ErHg (space group Pm3̄m) was studied in DFT (r2SCAN), where its average Bader volume per Er atom equals 17.3 Å3 and its average Bader volume per Hg atom equals 31.5 Å3.